Calculated properties

formula  case  theory  remark  minimum bond distance r_min(Ni–Si) [Å]  d_max(Ni–Si) [Å]  r(Ni_surf–S_ads) [Å]
bare NiSi(010), in the setting Pnma, whose b is the shortest axis  surface Ni atom (bonded to 4 Si, and to S of the adsorbate; 0.2 Å above the adsorbate-free surface's top heavy atom) beside intact adsorbed MeSH, coverage 0.89 per nm²  r2SCAN+rVV10  the thin slab distorts; the surface is metastable, as it has a lower form; at best metastable, as a reacted form is lower  2.26  2.36  2.26